Computed values

We ran PBEsol+DMFT on Ni substituting for Co in Mn7Co in Fm-3m (1 in 4) and found that its largest lasting moment of a d shell in the paramagnet is 0.656 μB and its largest instantaneous moment of a d shell is 2.118 μB. When Zn_i[0] in V2ZnO6 in Amm2 (relative to the pure elements, supercell of 36 atoms) is calculated with PBEsol, the defect formation energy is -1.65 eV. We ran PBEsol on Al5Ga2Sb7 in R3m and found that its shear modulus (Hill average) is 29.66 GPa, its Young's modulus (Hill average) is 75.04 GPa, its elastic constant C11 is 97.87 GPa and its elastic constant C12 is 33.60 GPa. When a neutral H interstitial in Hg6SeTe5 in Pm (24-atom cell, from the pure elements) is calculated with PBEsol (remark: doubtful), the defect formation energy is 0.82 eV. We ran r2SCAN+D3(BJ) on an isolated sheet of AsSBr in P21/m (1-layer slab) and found that its cleavage energy is 0.23 J/m2. When Mo substituting for Sn in chalcopyrite CdSnP2 in I-42d (1 in 8) is calculated with GAM, the calculated widest gap near the Fermi level is 0.234 eV and the calculated gap between filled and empty levels is 0.234 eV. In experiments on undoped CdSnP2 (chalcopyrite, I-42d), the band gap is 1.17 eV (direct, lowest interband transition A). We ran r2SCAN on WVSi4 in P4/mmm and found that its density of states within about 0.4 eV of the Fermi level is 0.288 states/eV per atom. We ran PBEsol on Sr substituting for Y in Y2WO6 in P42/mnm (1 in 8) (remark: doubtful) and found that its net spin moment of the cell is 0.079 μB and its largest spin moment on one atom is 0.008 μB.